DFT (r2SCAN) predicts that IrPt4Cu7Au2Ga2 (P2/m) has a mass per unit volume of 14.68 g/cm^3, a formation energy ΔEcp relative to the most competing phases of 117 meV per atom, an energy of cohesion of 4.52 eV atom⁻¹ and a Fermi-level density of states of 0.39 per eV per atom.
DFT (PBEsol) predicts that Ti3NbN5 (Cmcm) has a magnetization M of 0.00 μ_B/atom.
G₀W₀@r²SCAN, before the exciton gives CsK3SeS (R-3m) a computed Eg (G0W0, no excitonic correction) of 3.80 eV.
DFT (r2SCAN) predicts that Ta4HgC2PS2 (P-6m2) has a magnetization M of 0.00 μ_B/atom.
DFT (r2SCAN) predicts that FeCr3N2 (P4/nmm) has an E_f of -0.51 eV atom⁻¹.
DFT (r2SCAN) predicts that a (011) slab of (NH4)3CsSn4F12 (P1) has an E_surf of 0.15 J/m².
DFT (r2SCAN) gives Ta5W4C10 (P-1) a computed energy gap of 0.00 eV.
DFT (r2SCAN) gives Sc6InHf2As3S9 (P-3m1) a magnetization M of 0.00 μ_B/atom.
hybrid DFT (HSE06) predicts that TlAuS2 (Pmmm) has an E_f of -0.17 eV atom⁻¹.
Experimentally, CdGeAs2 (I-42d) has a band gap of 0.53 eV (0 K). hybrid DFT (HSE06) gives chalcopyrite CdGeAs2 a computed energy gap of 0.52 eV.
hybrid DFT (HSE06) predicts that Y3ScO6 (Ia-3) has a computed energy gap of 5.36 eV.
DFT (r2SCAN) predicts that NaTl4Nb3O14 (R-3m) has a V/N of 13.2 Å³/atom.
r²SCAN+rVV10 predicts that RbAgZrSeS2 (Cmcm) has a magnetization M of 0.00 μ_B/atom.
DFT (r2SCAN) predicts that CaPd7 (P63/mmc) has a bulk modulus B0 of 145 GPa.
DFT (r2SCAN) gives Sc4Fe3Co5 (P-6m2) a mean formation energy of a set of vacancies of 2.08 eV.
a learned potential (on structures that it relaxed and DFT didn't) predicts that La2Zr2O7 (Fd-3m) (ion: O, by: vacancy, directions: 3) has an Em(V_O) for 3D percolation (MLIP) of 0.70 eV.
BEEF-vdW predicts that MgIr2Si (Fm-3m) has a magnetization M of 0.00 μ_B/atom.
hybrid DFT (HSE06) gives KTaO2 (P63/mmc) a V/N of 12.5 Å³/atom.
DFT (r2SCAN) gives MnAl2B (Pmmm) a mass per unit volume of 4.21 g/cm^3, a formation energy ΔEcp relative to the most competing phases of 49 meV per atom, an energy of cohesion of 4.35 eV atom⁻¹ and a Fermi-level density of states of 0.40 per eV per atom.
DFT (r2SCAN) gives Ni2SnSb (P-6m2) a mass per unit volume of 8.74 g/cm^3, a formation energy ΔEcp relative to the most competing phases of -9 meV per atom, an energy of cohesion of 4.03 eV atom⁻¹ and a Fermi-level density of states of 0.49 per eV per atom.
DFT (r2SCAN) predicts that Mn8AlSi7N16 (I-4) has a bulk modulus B0 of 191 GPa.
r²SCAN+D4 gives GaTa4Se9 (P3m1) an E_f of -0.72 eV atom⁻¹.
DFT (r2SCAN) gives TiPtGa (P63/mmc) a bulk modulus B0 of 170 GPa.
DFT (r2SCAN) predicts that Rb2BaSc9Hf6N18 (P-31m) has a bulk modulus B0 of 183 GPa.
B3LYP predicts that Au17Al18S36Br (P-6m2) has a computed SOC-corrected band gap of 3.16 eV, a mass per unit volume of 5.72 g/cm^3 and a formation energy ΔEcp relative to the most competing phases of 57 meV per atom.
In the lab, NiAl2O4 (Fd-3m) shows a formation enthalpy of -459.25 kcal/mol (298 K). r²SCAN+U gives NiAl2O4 (Imma) an E_f of -2.77 eV atom⁻¹.
HSE06, as a correction to r²SCAN predicts that the (010) surface of YAlO3 (Pbcm) (against: GaAs) (remark: about 0.7 eV less on a face of like energy) has a HSE06 ionization potential of 7.87 eV and an electron affinity (EA) from the HSE06 hybrid functional of 0.85 eV.
the study of doping limits (r²SCAN, against HSE06's band edges) predicts that BaSrSmGaS5 (Ima2) has a VBM-referenced Fermi energy at the hole-doping limit of 0.43 eV, an n-type Fermi-level limit below EC of 1.19 eV and a lower of the n-type and p-type doping limits of 0.43 eV.
r²SCAN+rVV10 gives Be4Ga4SbAs3Te4 (P2221) a V/N of 23.2 Å³/atom.
DFT (r2SCAN) gives Be3AsN (Pm-3m) a V/N of 9.3 Å³/atom.
r²SCAN+rVV10 gives TlV3O8 (P21/m) a modulus of rigidity of 21 GPa and an elastic modulus (E) of 54 GPa.
HSE06 (on a learned potential's structures, which DFT didn't relax again where its forces were small, with any size correction from that potential's own relaxations, and in HSE06's lattice) gives K2Zn3Se4 (Ibam) (ion: Zn, by: vacancy, directions: 1) an Em(V_Zn) along the lowest-barrier path (HSE06) of 0.45 eV.